| formula | symmetry | system | theory | remark | mean electron mass [electron masses] |
|---|---|---|---|---|---|
| GeSiO4 | #4 | +1.6% strain along [001], no Poisson relaxation | mBJ | - | 0.74 |
| Sr2TiSnO6 | #123 | at a pressure of 4 GPa | DFT-PBEsol | doubtful | 0.62 |